SevenNet-0 (machine-learned potential) run on Be₂SeS [P-4m2, tetragonal] finished: ΔEf = -0.93 eV atom⁻¹